Simulation summary

| Compound | Case | Functional | Remark | Result |
|---|---|---|---|---|
| single germanium vacancy near the boundary between SiO$_{2}$ and (110) Si$_{0.75}$Ge$_{0.25}$ pseudomorphically strained to silicon | 6.8 Å from interface 1 on the Si$_{0.75}$Ge$_{0.25}$ side, at a site with 1 Ge and 3 Si nearest neighbours | HISS | one site in one model; one charge is only metastable; a nearby site is lower; a lower state of another sort isn't counted; not converged with the cell's size; the same calculation in HSE06 missed its lab check | (+1/0) charge transition level above the VBM of Si$_{0.75}$Ge$_{0.25}$ -0.04 eV |
| Si vacancy near the interface of a pseudomorphically strained Si layer on Si$_{0.75}$Ge$_{0.25}$(001) | in Si$_{0.75}$Ge$_{0.25}$, 2.1 Å from interface 1, bonded to 4 Si atoms | r2SCAN | one site in one model; a nearby site is lower; a lower state of another sort isn't counted; the same calculation in HSE06 missed its lab check | (0/-1) charge transition level above the VBM of Si$_{0.75}$Ge$_{0.25}$ 0.31 eV; (-1/-2) charge transition level above the VBM of Si$_{0.75}$Ge$_{0.25}$ 0.40 eV |